DFT results

DFT-PBEsol predicts that V2Se5 (I4/mmm) has a formation enthalpy of -0.15 eV atom⁻¹.
DFT-PBE gives vacancy-ordered double perovskite Rb2SnCl6 (Fm-3m) (remark: doubtful: it includes the strain energy of another functional's geometry) a formation enthalpy of -1.52 eV atom⁻¹. Experimentally, it has a formation enthalpy of -1529 kJ/mol (single crystal, 298 K).
MACE-MPA-0 (machine-learned potential) predicts that CoNiCu4 (R-3m, No. 166) has a formation enthalpy of 0.57 eV atom⁻¹.
MACE-MPA-0 (machine-learned potential) predicts that La2Ag3Cu3Al4 (Amm2) has a formation enthalpy of -0.35 eV atom⁻¹.
SevenNet-0 (machine-learned potential) predicts that MgZrO3 (R3c, No. 161) has a formation enthalpy of -3.08 eV atom⁻¹.
SevenNet-0 (machine-learned potential) gives GeSc2S2Te2 (I-4m2, No. 119) a formation enthalpy of -0.95 eV atom⁻¹.
SevenNet-l3i5 (machine-learned potential) predicts that alpha-quartz GeO2 has a formation enthalpy of -1.61 eV atom⁻¹. In experiments on it, the formation enthalpy is -132.3 kcal/mol (hexagonal, α-quartz type, 298 K).
RPBE gives Na2TaNbO6 (P4/mmm, No. 123) (remark: doubtful: it includes the strain energy of another functional's geometry) a formation enthalpy of -2.41 eV atom⁻¹.
SevenNet-0 (machine-learned potential) predicts that Sr6SnPbO2 (Fm-3m, No. 225) has a formation enthalpy of -1.52 eV atom⁻¹.
r²SCAN+D3(BJ) predicts that ordered Sr0.5Ca0.5O (P4/mmm, No. 123) (remark: doubtful: it includes the strain energy of another functional's geometry) has a formation enthalpy of -3.15 eV atom⁻¹.
DFT-PBEsol predicts that HfTi2NbSi8 (Amm2, No. 38) has a formation enthalpy of -0.62 eV atom⁻¹.
DFT-PBE predicts that V6Pt7Ga8Al8 (Fm-3m, No. 225) has a formation enthalpy of -0.48 eV atom⁻¹.